{"formula": "AgNiP", "sg": "No. 62", "xc": "PET-OMat-S (machine-learned potential)", "G_H [GPa]": 15.25, "VRH Young's modulus [GPa]": 43.97, "Voigt-Reuss-Hill Poisson ratio ν_VRH": 0.442, "polycrystalline longitudinal elastic wave velocity v_l [km/s]": 4.331, "aggregate shear-wave velocity V_S [km/s]": 1.401, "θ_D from elastic constants [K]": 196.7}
{"formula": "SrCaSn2O6", "sg": "Fm-3m", "xc": "DFT-PBEsol", "G_H [GPa]": 90.49, "VRH Young's modulus [GPa]": 228.2, "elastic modulus C11 [GPa]": 313.5, "elastic modulus C12 [GPa]": 81.85, "elastic modulus C44 [GPa]": 76.66, "Voigt-Reuss-Hill Poisson ratio ν_VRH": 0.261}
{"formula": "beta-tritin tetranitride", "sg": "No. 176", "xc": "DFT-r2SCAN", "G_H [GPa]": 38.39, "VRH Young's modulus [GPa]": 104.5, "elastic modulus C11 [GPa]": 165.5, "elastic modulus C12 [GPa]": 113.0, "elastic modulus C13 [GPa]": 78.02, "expt.": "Sn3N4 (γ, spinel, Fd-3m): shear modulus 64 GPa (nanoindentation)"}
{"formula": "In3Al2P5", "sg": "R3m", "xc": "PET-MAD-S 1.6 (machine-learned potential)", "G_H [GPa]": 35.59, "VRH Young's modulus [GPa]": 91.26, "elastic modulus C11 [GPa]": 123.5, "elastic modulus C12 [GPa]": 47.56, "elastic modulus C13 [GPa]": 37.18, "elastic modulus C33 [GPa]": 138.0}